Simulation summary

crystal	space group	system	functional	result
Ba2Cr2Ir4Ge3	No. 63	-	DFT-PBE	lattice constant a 11.58 angstrom; b 6.843 angstrom; cell parameter along the c axis 11.69 angstrom
ordered Hf0.25Ti0.75Si	No. 6	(001) in-plane biaxial strain of -2%	DFT-r2SCAN	lattice constant a 4.958 angstrom; b 3.593 angstrom; cell parameter along the c axis 6.732 angstrom; ρ_calc 6.015 g/cm^3; average nearest-neighbour interatomic distance 2.469 angstrom; distance from titanium to the closest atom in its first coordination shell 2.536 angstrom
Ca2Pd2Ge	Fdd2	-0.5% biaxial strain in the (100) plane	DFT-PBEsol	lattice constant a 9.902 angstrom; b 15.30 angstrom; cell parameter along the c axis 5.519 angstrom; ρ_calc 5.808 g/cm^3; average nearest-neighbour interatomic distance 2.690 angstrom; distance from germanium to the closest atom in its first coordination shell 2.482 angstrom
CoTi3O7	No. 148	-	PBE+U	lattice constant a 7.892 angstrom; cell parameter along the c axis 14.60 angstrom
GaBNP	P-6m2	-1% biaxial strain in the (0001) plane	PBE+D3(BJ)	lattice constant a 3.169 angstrom; cell parameter along the c axis 6.976 angstrom; ρ_calc 3.436 g/cm^3; average nearest-neighbour interatomic distance 1.830 angstrom; distance from boron to the closest atom in its first coordination shell 1.830 angstrom; distance from B to its farthest first-shell neighbor 1.830 angstrom
TiNiSi4	No. 22	under 5 GPa	DFT-PBEsol	lattice constant a 4.589 angstrom; b 7.780 angstrom; cell parameter along the c axis 8.471 angstrom; ρ_calc 4.808 g/cm^3; average nearest-neighbour interatomic distance 2.492 angstrom; distance from silicon to the closest atom in its first coordination shell 2.487 angstrom
In5PAs2Sb2	No. 160	(0001) in-plane biaxial strain of +2%	DFT-PBE	lattice constant a 4.559 angstrom; cell parameter along the c axis 54.24 angstrom; ρ_calc 5.094 g/cm^3; average nearest-neighbour interatomic distance 2.716 angstrom; distance from phosphorus to the closest atom in its first coordination shell 2.581 angstrom; distance from P to its farthest first-shell neighbor 2.726 angstrom
ordered Ta0.5Nb0.5Al3	No. 12	C2/m-type order, 50% pairs of dissimilar atoms	DFT-PBEsol	lattice constant a 9.349 angstrom; b 3.821 angstrom; cell parameter along the c axis 7.651 angstrom; ρ_calc 5.803 g/cm^3; average nearest-neighbour interatomic distance 2.702 angstrom
Ti3ScN	Pm-3m	at 1.5 GPa	DFT-PBEsol	lattice constant a 4.187 angstrom; ρ_calc 4.582 g/cm^3; average nearest-neighbour interatomic distance 2.267 angstrom
Li2PdAg	Fm-3m	-	DFT (LDA)	lattice constant a 5.916 angstrom; ρ_calc 7.320 g/cm^3; average nearest-neighbour interatomic distance 2.562 angstrom
ordered Ta0.25Nb0.75C	No. 25	-	DFT-PBEsol	lattice constant a 3.120 angstrom; b 10.67 angstrom; cell parameter along the c axis 5.407 angstrom; ρ_calc 9.364 g/cm^3; average nearest-neighbour interatomic distance 2.210 angstrom; distance from niobium to the closest atom in its first coordination shell 2.181 angstrom
Gd2Ti2O5Te2	No. 139	-	PBE+U	lattice constant a 3.888 angstrom; cell parameter along the c axis 27.62 angstrom